Simulation summary

Within r2SCAN+rVV10 and r2SCAN, BaAu2SiS4 (I222) is found to have a max. longitudinal piezo coefficient e of 0.05 C m⁻², a magnitude of d_h of 0.0 pC/N, a largest squared electromechanical coupling coefficient for thickness vibration of 0.1 %, a maximum thickness-shear electromechanical coupling coefficient k² of 1.0 %, a largest effective e_31 of a substrate-clamped film of 0.18 C m⁻² and a highest figure of merit for piezoelectric energy harvesting of 0.31 GPa.

Within HSE06 with spin–orbit coupling, rhombohedral strontium indium phosphide SrIn2P2 (R-3m) is found to have a σ_a/τ (undoped, 600 K) of 0.00016 ×10¹⁸ per Ω m s, a σ_a/τ (undoped, 900 K) of 0.0067 ×10¹⁸ per Ω m s, an intrinsic electrical conductivity in the c direction divided by the relaxation time at 600 K of 0.00034 ×10¹⁸ per Ω m s and an intrinsic electrical conductivity in the c direction divided by the relaxation time at 900 K of 0.014 ×10¹⁸ per Ω m s.

Within r²SCAN, baddeleyite-type NbON (P21/c) is found to have an average second-order on-site IFC of Nb atoms of 409 N/m, an average second-order on-site IFC of O atoms of 215 N/m and an average second-order on-site IFC of N atoms of 285 N/m.

monoclinic Ba3Ho2Cu2PtO10 (C2/m) (600 K) was studied in r²SCAN, where its a-axis lattice thermal conductivity of a single 100 nm grain equals 1.7 W/m·K, its lattice thermal conductivity κ_L of an individual 100 nm crystallite along the b axis equals 1.9 W/m·K and its phonon thermal conductivity in the c direction inside one 100 nm grain equals 1.7 W/m·K.